At the GGA-PBEsol level, Sc2InN3 (I4/mmm) (-0.75% biaxial strain in the (001) plane) (remark: doubtful) shows an orientationally averaged effective hole mass (harmonic average) of 0.467 m₀.
At the GGA-PBEsol level, calcium oxide shows an orientationally averaged effective hole mass (harmonic average) of 0.823 m₀, a shear modulus (VRH average) of 80.18 GPa, an aggregate Young's modulus Y (VRH) of 195.4 GPa, an elastic stiffness c11 of 228.9 GPa and an elastic stiffness c12 of 59.28 GPa. In experiments on it, the shear modulus is 76.1 GPa (lime, ultrasonic), the Young's modulus is 181 GPa (polycrystal, 273 K), the C11 is 224 GPa (lime, single crystal, 298 K) and the C12 is 60 GPa (lime, single crystal, 298 K).
According to LDA, AlB2N2P (I-4m2) (-2.4% biaxial strain in the (001) plane) has an orientationally averaged effective hole mass (harmonic average) of 0.348 m₀, a strain energy of 14.77 meV atom⁻¹ and a mean biaxial stress (tension positive) of -11.17 GPa.
At the GGA-PBE level, B3 zinc oxide shows an orientationally averaged effective hole mass (harmonic average) of 0.338 m₀. When ZnO (wurtzite, P63mc) is measured, the hole mass is 0.59 m_e.
At the PBE+D3(BJ)+SOC level, rock-salt BaS (Fm-3m) (+1% biaxial strain in the (001) plane, other dimensions held) shows an orientationally averaged effective hole mass (harmonic average) of 0.570 m₀.
According to GGA-PBE, zinc-blende InP (F-43m) has an orientationally averaged effective hole mass (harmonic average) of 0.129 m₀. Experimentally, InP (F-43m) has a hole mass of 0.4 m_e (298 K).
At the GGA-PBEsol level, Mg2CaSb2 (P-3m1) shows an orientationally averaged effective hole mass (harmonic average) of 0.207 m₀.
According to mBJ, rock-salt BaTe (Fm-3m) (-2% biaxial strain in the (110) plane) has an orientationally averaged effective hole mass (harmonic average) of 0.462 m₀.
At the TPSS level, ZnBa2N2 (I4/mmm) shows an orientationally averaged effective hole mass (harmonic average) of 0.692 m₀.
At the LDA level, ZnCdTe2 (P-4m2) shows an orientationally averaged effective hole mass (harmonic average) of 0.156 m₀.
At the PBEsol+D3 level, CsCl-type cesium bromide (Pm-3m) (at 8 GPa) shows an orientationally averaged effective hole mass (harmonic average) of 0.685 m₀.
According to LDA, Al3P2As (P3m1) has an orientationally averaged effective hole mass (harmonic average) of 0.304 m₀, a shear modulus (VRH average) of 45.29 GPa, an aggregate Young's modulus Y (VRH) of 115.3 GPa, an elastic stiffness c11 of 154.2 GPa and an elastic stiffness c12 of 55.08 GPa.
At the GGA-PBEsol level, cesium auride (Pm-3m) (under biaxial strain of +2.4% in the (110) plane, other dimensions fixed) shows an orientationally averaged effective hole mass (harmonic average) of 0.161 m₀, a strain energy of 3.864 meV atom⁻¹ and a mean biaxial stress (tension positive) of 0.699 GPa.
At the WC level, Li2NaP (Fm-3m) shows an orientationally averaged effective hole mass (harmonic average) of 0.363 m₀.
At the r2SCAN+rVV10 level, rock-salt calcium sulfide (Fm-3m) shows an orientationally averaged effective hole mass (harmonic average) of 0.515 m₀.
According to PBE+D3, calcite-type magnesium carbonate (under biaxial strain of +1% in the (0001) plane) has an orientationally averaged effective hole mass (harmonic average) of 3.182 m₀, a strain energy of 1.420 meV atom⁻¹ and a mean biaxial stress (tension positive) of 2.636 GPa.
According to LDA, indium(I) bromide (Cmcm) (constrained to the InI lattice) has an orientationally averaged effective hole mass (harmonic average) of 0.352 m₀.
According to PBE+D3, Al2PSb (P-4m2) (-0.75% axial strain in the [001] direction) has an orientationally averaged effective hole mass (harmonic average) of 0.243 m₀.
According to GGA-PBE, dolomite MgCaC2O6 (R-3) (remark: doubtful) has an orientationally averaged effective hole mass (harmonic average) of 3.837 m₀.
At the PBEsol+D3 level, MgZnSe2 (P3m1) (-1% biaxial strain in the (0001) plane) shows an orientationally averaged effective hole mass (harmonic average) of 0.368 m₀, a strain energy of 1.090 meV atom⁻¹ and a mean biaxial stress (tension positive) of -0.947 GPa.
At the GGA-PBEsol level, rock-salt SrTe (Fm-3m) (+0.8% biaxial strain in the (001) plane) shows an orientationally averaged effective hole mass (harmonic average) of 0.327 m₀, a strain energy of 1.243 meV atom⁻¹ and a mean biaxial stress (tension positive) of 0.714 GPa.
According to LDA, MgKP (P4/nmm) has an orientationally averaged effective hole mass (harmonic average) of 0.647 m₀.
At the revPBE level, HgMgS2 (P-4m2) shows an orientationally averaged effective hole mass (harmonic average) of 0.393 m₀.
At the PBE+D3(BJ) level, B1 silver chloride (at 6 GPa) shows an orientationally averaged effective hole mass (harmonic average) of 0.613 m₀.